Computed values

We ran r2SCAN+rVV10 on the reaction Sc(dmae)2* + F* → Sc vacancy + ScF(dmae)2(g) (dmae = 2-dimethylaminoethoxide) at a top Sc atom (originally bonded to 5 F) on fivefold site of ScF3(100) (surface unit cell of 1.62 nm²) (remark: not checked against measurements; a state may be metastable; includes a rearrangement of the surface; the vacancy's form may be peculiar to r2SCAN+rVV10) and found that its desorption energy of the volatile etch product is 6.00 eV. We ran r2SCAN with HSE06 band edges on Na on Si's site in ZrSiO4 in I41/amd (remark: the host's gap may be too narrow; the carriers probably lie mostly on the host's atoms) and found that its (3+/2+) charge transition level above the VBM is 0.90 eV, its (3+/2+) charge transition level below the CBM is 5.55 eV, its (2+/1+) charge transition level above the VBM is 1.16 eV, its (2+/1+) charge transition level below the CBM is 5.29 eV, its (1+/0) charge transition level above the VBM is 1.66 eV and its (1+/0) charge transition level below the CBM is 4.79 eV. We ran ωB97M-V/SMD//B3LYP-D4 on aqueous F⁻-assisted H2O2 oxidation of the Ge-H bond of GeH2(SiH3)-H, a cluster model for SiGe (+3 explicit H2O, [preassociated etchant] = 1 M, one-step oxidation) (remark: this method missed its lab check) and found that its ΔE_el(separated reactants → reactant complex) is -19.1 kJ/mol and its electronic energy of the post-reaction complex with respect to the separated reactants is -389.4 kJ/mol. When the reaction Co(acac)2* → Co(CH3C(O)CHC(CH2)O)(acac)* + H* on Co/Si-terminated CoSi(100) precovered with 3.8 I per nm² (1.56 nm² cell, acac: acetylacetonate) is calculated with rev-vdW-DF2 (remark: the barrier may be too high, as the path starts above the reactants' lowest state; the search may have missed a lower arrangement of the layer), the C-H bond length in the transition state (breaking bond) is 1.66 angstrom, the imaginary frequency of the transition state (magnitude, rigid slab) is 1093 cm-1, the net Bader charge of the adsorbate at the transition state is -1.00 e and the ΔZPE‡ (forward) is -0.21 eV. We ran DD-r2SCAN on Ga on As's site next to Zn on Ga's site in zinc-blende GaAs in F-43m (in its lowest form at each charge) and found that its defect relaxation volume for q = 0 is 6.8 Å^3, its biaxial strain coefficient of the defect formation energy ((001) plane, tensile positive), lowest value over all orientations, charge state 0 is -60 meV/%, its largest (most positive or least negative) strain derivative of the formation energy among defect orientations, (001) biaxial tension, q = 0 is -25 meV/%, its rate of change of the formation energy with uniaxial-stress tensile strain along [110], q = 0, lowest value over orientations is -74 meV/% and its rate of change of the formation energy with uniaxial-stress tensile strain along [110], q = 0, highest value over orientations is 15 meV/%. When oxygen vacancy near the a-La2O3/a-HfO2 interface (z = 5.4 Å into a-HfO2 (z = 0 at interface 1), bonding neighbors: 3 Hf, E_F = 0 at the a-La2O3 VBM, O2 molecules as chemical potential reference) is calculated with HISS (remark: one site in one model; not checked against measurements), the E_form(q = 0) is 6.34 eV and the E_form(q = -2) is 15.62 eV. We ran r2SCAN on a free-standing 2.91 nm thick (110) film of OsSi in Pm-3m (14 atomic layers, 300 K, current along [001], by projection on atomic spheres) and found that its fraction of the ballistic conductance carried by surface states (more than 75% of their weight within 5 Å of the surface) is 29 %. When Si on B's site next to Si on B's site in h-BN in P63/mmc (at the measured lattice, charge +1, spin 1/2, about C1 symmetry, nucleus: Si with 3 N at 1.69 to 1.71 Å, part of the defect and with the most spin) is calculated with HSE06, the spin-up minus spin-down electron count in the atom's Voronoi cell is 0.597 electrons, the s-orbital spin population in the atom's PAW sphere is 0.096 electrons, the p-orbital spin population in the atom's PAW sphere is 0.177 electrons and the d contribution to the site's PAW-sphere spin magnetisation is 0.013 electrons. When the reaction Fe* + 2 Cl* + CH3CN(g) → Fe vacancy + FeCl2(CH3CN)(g) at a top Fe atom (originally bonded to 5 Cl) on (10-14) surface of FeCl2 (surface unit cell of 1.50 nm²) is calculated with RPBE//r2SCAN+rVV10 (remark: not checked against measurements; includes a rearrangement of the surface; its electronic state is in doubt; the vacancy's form may be peculiar to r2SCAN+rVV10), the ΔE_rxn per atom removed (overall reaction) is -0.55 eV. We ran DD-PBE0 on HSE06 geometries on a H_i-W_Hf pair in monoclinic hafnium oxide in P2_1/c (charge +1, spin 1, about C1 symmetry, nucleus: O with 1 W at 2.12 Å and 3 Hf at 2.15 to 2.27 Å, 2.12 Å from the atom with the most spin) and found that its isotropic hyperfine interaction with the oxygen-17 nucleus is -0.56 MHz, its uniaxial hyperfine constant b of the oxygen-17 nucleus (A∥ = a + 2b) is -2.78 MHz, its C_Q(¹⁷O) is -1.84 MHz and its spin-up minus spin-down electron count in the atom's Voronoi cell is 0.060 electrons. When a Ga atom (bonded to 4 O; 2.29 Å from the defect) at interstitial H (charge -1; as H on metal; nearest metals Ga at 1.6 Å, Ga at 2.3 Å, Ga at 2.4 Å, Ga at 2.9 Å and In at 3.2 Å) in amorphous In-Ga oxide (In:Ga = 1:5) is calculated with r2SCAN (remark: such values missed their lab check; a learned potential made the glass; usually not the lowest form at this charge), the ⁷¹Ga quadrupole coupling C_Q (eQV_zz/h) is -18.4 MHz and the electric-field-gradient (EFG) asymmetry η is 0.52. We ran HSE06 on interstitial Ga in zinc-blende GaP in F-43m (net spin 0 μB at charge +1 and 1 μB at charge 0) (remark: one charge is never the lowest (negative U); one vibration describes it poorly; from an extrapolated curve; such values missed their lab check) and found that its dimensionless Huang–Rhys coupling constant S for the defect relaxing in charge state 0 from its charge +1 geometry is 56. We ran HSE06-D3(BJ)//r2SCAN+rVV10 on the etch step Cl2(g) → Cl (on a further Si and its neighbour Si) + Cl (on the site's own Si), with the surface's Si-Si parted (the first reaction of Cl2 near the Si-Si chain bond of (*Si)(*SiF)2SiF) on F-terminated Si(110) (one F per surface Si atom) (1.25 nm² supercell) (remark: its k-points omit Γ, so the gap may be too wide) and found that its calculated electronic gap of the starting thin slab model, counting surface states is 2.43 eV, its slab valence band maximum (VBM) including surface states, relative to vacuum, before reaction is -7.36 eV, its vacuum-aligned LUMO level of the starting slab is -4.93 eV, its calculated energy gap E_g of the thin slab with its surface states at the transition state is 1.60 eV and its calculated bandgap of the thin slab with surface states in the adsorbed-product configuration is 2.24 eV. We ran LDA on r2SCAN+rVV10 geometries on a freestanding Hf0.5Zr0.5O2 membrane with (100) faces and 8 cation layers, derived from the tetragonal P42/nmc polymorph (planes indexed in a 3.6 × 3.6 × 5.2 Å lattice, alternating hafnium and zirconium planes, 2 F replacing oxygen at each of 3 site(s) per 37 Å² per face) (remark: not checked against measurements; it may have no barrier to the lower form; only metastable) and found that its magnitude of the vacuum-level offset between the two faces is 0.09 eV. When a Ti_Zr-C_O pair in m-zirconia (charge -1, spin 1/2, on the O site with 4 Zr at a mean 2.21 Å, about C1 symmetry, nucleus: Ti with 6 O at 1.91 to 2.42 Å and 1 C at 1.99 Å, part of the defect, 1.99 Å from the atom with the most spin) is calculated with DD-PBE0 on HSE06 geometries (remark: transition-metal guests' couplings missed their lab check; this charge is never the stable one; much of the isotropic part may be the PAW potential's error; the orbital term is left out, and may be large), the A_iso(⁴⁷Ti) is 1.78 MHz. When a Sn_Ga-Li_Zn pair in IGZO in P2/m (no cation disorder, net spin moment per supercell 1 μB in charge state +1 and 0 μB in charge state 0) is calculated with HISS (remark: such barriers missed their lab check, and real ones can be far lower), the classical electron-capture energy barrier from the crossing of the configuration-coordinate curves, initial charge +1 is 0.62 eV.